Formula; Symmetry; Theory; Result
trigonal Tl₂KCsTe₂; P3̄m1; r2SCAN+rVV10; "shortest Tl–Te distance 3.28 angstrom; shortest K–Tl distance 3.70 angstrom; shortest Cs–K distance 3.95 angstrom"
tetragonal MnFr₂Cl₅; I4mm; r2SCAN+U+rVV10; "shortest Mn–Cl distance 2.30 angstrom; shortest Fr–Cl distance 3.62 angstrom"
Rb2Sn3Br8; C2/m; r2SCAN+rVV10; "shortest Sn–Br distance 2.84 angstrom; shortest Rb–Br distance 3.38 angstrom"
orthorhombic AuNb; Cmme; r²SCAN; "shortest Au–Au bond length 2.83 angstrom; shortest Nb–Nb bond length 2.83 angstrom"